DFT-r2SCAN run on SnAuAs₂ (C2/m, #12) finished: λ_dip (reflectance) = 530 nm, reflectivity at the dip = 54 %
r2SCAN+rVV10 shifted to the HSE06 gap run on HfHCl₃ (Ima2, #46) finished: direct-transition absorption onset at α = 1 × 10⁴ cm⁻¹ = 5.21 eV, calculated E_onset − Eg = 0.29 eV, direct-transition absorption onset at α = 10 × 10⁴ cm⁻¹ = 5.32 eV, absorption coefficient at 589 nm from direct transitions = 0.00 per μm, theoretical maximum power conversion efficiency of a 0.5 μm thick solar cell from direct absorption = 0.0 %
DFT-r2SCAN run on TcSrO₃ (Imma, #74) finished: m*_DOS (electrons) = 2.7 mₑ, Nc at 300 K = 1.1e+20 cm^-3, energy distance to the next-lowest conduction band with the same spin orientation = 0.17 eV, hole eff. mass = 2.1 mₑ, density of states effective mass of holes = 6.1 mₑ, 300 K effective density of valence-band states NV = 3.8e+20 cm^-3
DFT-r2SCAN run on Y6O5F8 (P1) finished: effective mass of holes in the b direction = 0.72 mₑ
DFT-r2SCAN run on PdRhSrSb₂ (P4/nmm, #129) finished: Sr 4d partial density of states at the Fermi level per eV per Sr atom = 0.39, Rh 4d partial density of states at the Fermi level per eV per Rh atom = 0.94, Pd 4d partial density of states at the Fermi level per eV per Pd atom = 0.22, Sb 5s partial density of states at the Fermi level per eV per Sb atom = 0.052, Sb 5p partial density of states at the Fermi level per eV per Sb atom = 0.45
DFT-r2SCAN run on Al₂BaAs₂O₇ (R32, #155) finished: Bader volume averaged over Ba sites = 26.0 Å³, Bader volume averaged over Al sites = 3.5 Å³, Bader volume averaged over As sites = 20.0 Å³, Bader volume averaged over O sites = 17.6 Å³
DFT-r2SCAN run on Pd₂Mg₃Y₂ (C2/m, #12) finished: ΔEf = -0.59 eV/atom
DFT-r2SCAN run on GaTaHf (Fmmm, #69) finished: Vzz at the Hf nucleus = 12.8 ×10²¹ V/m², (Vxx − Vyy)/Vzz at the Hf site = 0.99, absolute value of the nuclear quadrupole coupling constant of hafnium = 1042 MHz, frequency of the uppermost Hf NQR line = 200 MHz, Vzz at the Ta nucleus = -4.65 ×10²¹ V/m², (Vxx − Vyy)/Vzz at the Ta site = 0.43